orthorhombic NaNbO$_{3}$ [Cmcm] by PBE -> energy of formation -2.43 eV/atom; vs measured: NaNbO3 (Pbcm): formation enthalpy = -1315.9 kJ/mol (298 K)
rhombohedral ordered Cs$_{0.8}$K$_{0.2}$F [R$\bar{3}$m] by HSE06 -> volume 26.1 Å³/atom